Calculated properties

At the r²SCAN+rVV10 level, the reaction B-C + CH3OH → B-OCH3 + H-C of one molecule with one B-C bond in amorphous SiBCN with 8 at.% H (Si₂₈B₂₄N₅₄C₈H₁₀ model) (at one 1.55 Å bond picked as typical, with the attacked B bonded to 2 N and 1 C, and the leaving C to 2 B and 2 Si at angles of 99°, 111° and 118° to the bond, before the molecule comes) (remark: the glass is a bond-switching model) shows a net Bader charge of the boron atom under attack of 2.18 e and a partial charge (Bader) on the leaving C of -2.74 e.
According to r²SCAN+rVV10, a gain peak (mostly the C-H stretch of CH bonded to two C and Ru) in the infrared difference spectrum (after less before, reacting groups only, field normal to the surface, 20 cm-1 line width) of the step O-H* + RuCpEt(CO)2 → O-Ru(C5H5)(CO)2* + C2H6 on hydroxylated α-cristobalite SiO₂(101) (single silanols, 4.9 OH/nm²) (1.6 nm² surface cell) (remark: not checked against measurements; the product may have lower forms) has an infrared intensity per cell of a single line as high as the gain peak of 6.5 km/mol.